Ca3 F3 P1 in Pm-3m, no. 221 by PET-MAD-S 1.6 (machine-learned potential) => energy of formation -2.9 eV per atom
S3 Se2 Te3 Zn8 in Pm, no. 6 by DFT (r2SCAN) (remark: doubtful: it includes the strain energy of another functional's geometry) => energy of formation -0.7 eV per atom
SrAl2HfO6 in R32 by r2SCAN+rVV10 => energy of formation -3.4 eV per atom
Mg1 Na1 O3 P1 in Cmcm, no. 63 by MACE-MPA-0 (machine-learned potential) => energy of formation -1.8 eV per atom
cadmium zinc indium oxide CdZn2In2O6 in R3m, no. 160 by DFT (PBE) (remark: doubtful: it includes the strain energy of another functional's geometry) => energy of formation -1.3 eV per atom
KLaGeO4 in P4/nmm by MACE-MPA-0 (machine-learned potential) => energy of formation -2.5 eV per atom
As3 Bi1 Ga4 in P-4m2, no. 115 by DFT (PBE) => energy of formation -0.2 eV per atom
strontium hafnium lead oxide Sr3Hf2PbO9 in P-3m1, no. 164 by DFT (PBEsol) => energy of formation -2.9 eV per atom
Ca4 Se1 Te3 in Pm-3m, no. 221 by SevenNet-0 (machine-learned potential) => energy of formation -1.7 eV per atom
samarium iron boride Sm2FeB4 in Ibam, no. 72 by DFT (PBE) => energy of formation 0.1 eV per atom
L12 Ni3Ge in Pm-3m, no. 221 by DFT (r2SCAN) (remark: doubtful: it includes the strain energy of another functional's geometry) => energy of formation -0.2 eV per atom [experiment: formation enthalpy -117 kJ/mol]
C3 Ge3 Hf1 Si5 in Pm, no. 6 by DFT (r2SCAN) (remark: doubtful: it includes the strain energy of another functional's geometry) => energy of formation 0.2 eV per atom
TiTaCAl in R3m by SCAN (remark: doubtful: it includes the strain energy of another functional's geometry) => energy of formation -0.7 eV per atom
Pt4 S1 Se1 Te6 in P3m1, no. 156 by rev-vdW-DF2 => energy of formation 0.0 eV per atom
Pb2SrTi3O9 in Amm2 by DFT (r2SCAN) => energy of formation -2.9 eV per atom
potassium tantalum niobium oxide K2TaNbO6 in Pmm2, no. 25 by DFT (PBEsol) => energy of formation -2.7 eV per atom
europium lead telluride EuPbTe2 in R-3m, no. 166 by DFT (PBE) => energy of formation -1.0 eV per atom
yttrium niobate in Imm2, no. 44 by revPBE (remark: doubtful: it includes the strain energy of another functional's geometry) => energy of formation -3.0 eV per atom
Ge4 S1 Se3 in Cmc2_1, no. 36 by DFT-LDA => energy of formation -0.3 eV per atom
dysprosium manganese mercury germanide Dy7Mn4HgGe12 in P4/m, no. 83 by DFT (PBE) => energy of formation -0.6 eV per atom
barium copper phosphide BaCuP in P6_3/mmc, no. 194 by DFT (PBE) => energy of formation -0.8 eV per atom
WP2 in C2/m by DFT (PBE) => energy of formation -0.4 eV per atom
IrCu5 intermetallic in R-3m, no. 166 by MACE-MPA-0 (machine-learned potential) => energy of formation 0.4 eV per atom
scandium bismuth aluminum oxide Sc2BiAlO6 in R3, no. 146 by DFT (PBE) (remark: doubtful: it includes the strain energy of another functional's geometry) => energy of formation -2.7 eV per atom